Computed values

La₄FeRu₃Si₄ (I4̄2m, #121), lattice fixed to that of La₄Mn₃FeSi₄ by DFT-PBEsol (remark: doubtful) → near-Fermi-level density of states (DOS, window half-width ≈ 0.4 eV) 0.739 states/eV per atom
TaNbO₄ (Pmmm, #47), uniaxial [010] strain of +1%, laterally clamped by rVV10 → near-Fermi-level density of states (DOS, window half-width ≈ 0.4 eV) 0.420 states/eV per atom
Pb₂Ge₅Si₅ (P3m1, #156) by LAK → near-Fermi-level density of states (DOS, window half-width ≈ 0.4 eV) 0.059 states/eV per atom
TaV₂WO₈ (Cmm2, #35) by DFT-PBEsol (remark: not the ground state) → near-Fermi-level density of states (DOS, window half-width ≈ 0.4 eV) 0.387 states/eV per atom, spin polarisation near the Fermi level 21.19 %
HfTaNb₂N₄ (P6̄m2, #187), P6̄m2 ordering, 40% unlike pairs by DFT-r2SCAN → near-Fermi-level density of states (DOS, window half-width ≈ 0.4 eV) 0.227 states/eV per atom
ZrMo₃S₈ (Pmm2, #25), biaxially strained by +1.2% in the (010) plane by PBE+D3(BJ) (remark: doubtful: the average over energy may be far from the value at the Fermi level itself, and can even change the other way) → near-Fermi-level density of states (DOS, window half-width ≈ 0.4 eV) 0.306 states/eV per atom
MgCu₄O₅ (P6₃mc, #186) by DFT-PBEsol (remark: doubtful) → near-Fermi-level density of states (DOS, window half-width ≈ 0.4 eV) 0.919 states/eV per atom, spin polarisation near the Fermi level -1.25 %
Hf2TiCrN4 (P2/m) by DFT-PBE → near-Fermi-level density of states (DOS, window half-width ≈ 0.4 eV) 0.419 states/eV per atom, largest on-site spin moment 1.715 μB
FePtNi₂ (P2/m, #10), biaxially strained by +2.25% in the (010) plane by WC → near-Fermi-level density of states (DOS, window half-width ≈ 0.4 eV) 0.944 states/eV per atom, spin polarisation near the Fermi level -48.88 %, largest on-site spin moment 2.983 μB
W₃MoGeSi₇ (Pmm2, #25) by DFT (LDA) → near-Fermi-level density of states (DOS, window half-width ≈ 0.4 eV) 0.144 states/eV per atom
Pb₅Ge₂Si₅ (P3m1, #156), 6 GPa by DFT (LDA) → near-Fermi-level density of states (DOS, window half-width ≈ 0.4 eV) 0.349 states/eV per atom
AuAg9In2 (Cmmm), +3.38% shear strain between [001] and [010] by LAK → near-Fermi-level density of states (DOS, window half-width ≈ 0.4 eV) 0.296 states/eV per atom, energy difference ΔE with respect to the unstrained lattice 1.980 meV per atom, tangential stress 0.935 GPa
Hf₅NbN₆ (P3̄m1, #164), biaxially strained by -0.5% in the (0001) plane by DFT (LDA) → near-Fermi-level density of states (DOS, window half-width ≈ 0.4 eV) 0.302 states/eV per atom, energy difference ΔE with respect to the unstrained lattice 0.828 meV per atom, mean biaxial stress (tension positive) -2.522 GPa
Ba₄As₃ (I4̄3d, #220), uniaxial [001] strain of -4.5%, laterally clamped by DFT-PBE → near-Fermi-level density of states (DOS, window half-width ≈ 0.4 eV) 0.627 states/eV per atom
HfMn3Fe3SiGe5 (P2) by vdW-DF-cx → near-Fermi-level density of states (DOS, window half-width ≈ 0.4 eV) 0.710 states/eV per atom, spin polarisation near the Fermi level -25.28 %, largest on-site spin moment 1.778 μB
VMo₃Ge₄Si₄ (Imm2, #44), biaxially strained by +2.4% in the (001) plane by DFT-PBE → near-Fermi-level density of states (DOS, window half-width ≈ 0.4 eV) 0.309 states/eV per atom, energy difference ΔE with respect to the unstrained lattice 18.68 meV per atom, mean biaxial stress (tension positive) 8.396 GPa